First-principles data

According to transition-state theory with Eckart tunneling on PBE0-D3(BJ)//ωB97X-D3(BJ), SiF$_{2}$(CH$_{3}$)$_{2}$ + HF → SiF$_{3}$CH$_{3}$ + CH$_{4}$ (gas-phase protonolysis) (remark: the same calculation in ωB97M-V missed its lab check on rates) has a log10 of the bimolecular rate constant in cm³/(molecule·s) at 100 °C (high-pressure limit) of -31.3, a log10 of the bimolecular rate constant in cm³/(molecule·s) at 200 °C (high-pressure limit) of -27.5, a log10 of the bimolecular rate constant in cm³/(molecule·s) at 300 °C (high-pressure limit) of -25.0 and a log10 of the bimolecular rate constant in cm³/(molecule·s) at 400 °C (high-pressure limit) of -23.2.